Computed values

Task: estimate the r2SCAN+D3(BJ) result for a sheet of Ga2SeS (R3m) (2 layers).
Answer: CBM effective mass 0.43 mₑ

Q: What does r2SCAN+D3(BJ) give for a freestanding sheet of In₂S₃ (No. 36) (2-layer stack)?
A: The CBM effective mass is 0.23 mₑ.

Q: What does hybrid DFT (HSE06) give for LiMnCl₃ (No. 148) (remark: doubtful)?
A: The CBM effective mass is 2.20 mₑ.

Q: What does DFT (r2SCAN) give for ordered Mg₀.₆Cd₀.₂Zn₀.₂S₀.₆Se₀.₄ (No. 8)?
A: The CBM effective mass is 0.22 mₑ.

Q: What does GLLB-SC give for ordered Sr₀.₅Ca₁.₅GeS₄ (No. 5)?
A: The CBM effective mass is 0.63 mₑ.

Task: estimate the BEEF-vdW result for TlAsTe₂ (No. 160).
Answer: CBM effective mass 0.19 mₑ

Task: estimate the DFT (r2SCAN) result for Rb₃K₂CuAs₂ (No. 166).
Answer: CBM effective mass 0.23 mₑ

Q: What does DFT (r2SCAN) give for Cd3Hg2S5 (Imm2)?
A: The CBM effective mass is 0.09 mₑ.

Task: estimate the DFT (LDA) result for Cu₂SiS₃ (No. 44) (remark: doubtful: the gap is so narrow that the bands may be inverted).
Answer: CBM effective mass 0.38 mₑ

Task: estimate the r2SCAN+rVV10 result for NaTaOCl4 (C2/m).
Answer: CBM effective mass 1.17 mₑ

Task: estimate the hybrid DFT (HSE06) result for K2NaYCl6 (R-3).
Answer: CBM effective mass 0.49 mₑ

Q: What does SCAN+rVV10 give for a sheet of gamma-InSe (R3m) (3 layers)?
A: The CBM effective mass is 0.16 mₑ.

Task: estimate the DFT (r2SCAN) result for Sr4SSe3 (P2/c) (remark: doubtful).
Answer: CBM effective mass 0.40 mₑ

Q: What does hybrid DFT (HSE06) give for Li₁₂TaBi₃O₁₆ (No. 160)?
A: The CBM effective mass is 0.69 mₑ.

Task: estimate the rVV10 result for a freestanding sheet of HfSSe (No. 12) (2-layer stack).
Answer: CBM effective mass 0.36 mₑ

Q: What does r2SCAN+D3(BJ)-ATM give for ordered Mg₀.₅Cd₀.₅S₀.₇₅Se₀.₂₅ (No. 8)?
A: The CBM effective mass is 0.21 mₑ.